First-principles data

Ti7Si4N13 (R-3m) was studied in r2SCAN, from the optical spectrum, where its intraband plasma energy ħω_p equals 3.74 eV.

PdAlGe (Amm2) was studied in r2SCAN, from the optical spectrum, where its intraband plasma energy ħω_p equals 4.66 eV.